r2SCAN+rVV10 run on Rb2CdSiTe4 (C2) finished: ρ_calc = 4.46 g cm⁻³, E_coh per atom = 2.94 eV atom⁻¹
DFT (r2SCAN) run on NbTcRhGa (F-43m) finished: ρ_calc = 10.16 g cm⁻³, E_coh per atom = 5.80 eV atom⁻¹, density of states at the Fermi level = 0.047 per eV per atom
DFT-PBE run on ZrMnSi (Pnma) finished: ρ_calc = 6.13 g cm⁻³, energy relative to competing phases = -38 meV per atom, E_coh per atom = 5.59 eV atom⁻¹, density of states at the Fermi level = 0.39 per eV per atom
r2SCAN+rVV10 run on BaPdO2 (Cmcm) finished: ρ_calc = 6.62 g cm⁻³, energy relative to competing phases = 34 meV per atom, E_coh per atom = 4.92 eV atom⁻¹
DFT (r2SCAN) run on NaPd7H2 (Fm-3m) finished: ρ_calc = 10.09 g cm⁻³, energy relative to competing phases = 22 meV per atom, E_coh per atom = 3.54 eV atom⁻¹, density of states at the Fermi level = 1.02 per eV per atom
DFT (r2SCAN) run on RuBe2 (I4/mmm) finished: ρ_calc = 6.60 g cm⁻³, E_coh per atom = 4.83 eV atom⁻¹, density of states at the Fermi level = 0.519 per eV per atom
DFT (r2SCAN) run on MgCu2-type YPt2 finished: ρ_calc = 14.15 g cm⁻³, energy relative to competing phases = 51 meV per atom, density of states at the Fermi level = 0.46 per eV per atom
r2SCAN+rVV10 run on BaI2 (Pmn21) finished: ρ_calc = 4.53 g cm⁻³, E_coh per atom = 3.76 eV atom⁻¹ [experiment: BaI2 (C23, Pnma): density = 5.15 g/cm³; BaI2 (Pnma): cohesive energy = 237 kcal/mol]
r2SCAN+rVV10 run on KHgBrCl (I4/mmm) finished: ρ_calc = 5.02 g cm⁻³, energy relative to competing phases = 164 meV per atom, E_coh per atom = 2.34 eV atom⁻¹
DFT (r2SCAN) run on chalcopyrite LiInTe2 finished: ρ_calc = 4.69 g cm⁻³, energy relative to competing phases = -39 meV per atom, E_coh per atom = 2.91 eV atom⁻¹ [experiment: density = 4.87 g/cm³ (tetragonal)]
DFT (r2SCAN) run on LiOCN (R3m) finished: ρ_calc = 1.89 g cm⁻³, energy relative to competing phases = 104 meV per atom, E_coh per atom = 5.28 eV atom⁻¹
DFT (r2SCAN) run on RbSb(BF4)F3 (P21) finished: ρ_calc = 2.98 g cm⁻³, energy relative to competing phases = 51 meV per atom, E_coh per atom = 4.46 eV atom⁻¹
DFT (r2SCAN) run on YSbSe (P4/nmm) finished: ρ_calc = 6.31 g cm⁻³, energy relative to competing phases = -1 meV per atom, E_coh per atom = 4.60 eV atom⁻¹, density of states at the Fermi level = 0.08 per eV per atom
r2SCAN+D4 run on YScSe3 (Cmcm) finished: ρ_calc = 5.25 g cm⁻³, energy relative to competing phases = 11 meV per atom
DFT (r2SCAN) run on Nb3P2Se5 (I4mm) finished: ρ_calc = 6.61 g cm⁻³, energy relative to competing phases = 78 meV per atom, E_coh per atom = 4.66 eV atom⁻¹
DFT (r2SCAN) run on LiGaO2 (I-42d) finished: ρ_calc = 4.21 g cm⁻³, energy relative to competing phases = 17 meV per atom, E_coh per atom = 4.72 eV atom⁻¹ [experiment: LiGaO2 (phase not stated): density = 4.187 g/cm³ (single crystal, orthorhombic 2mm)]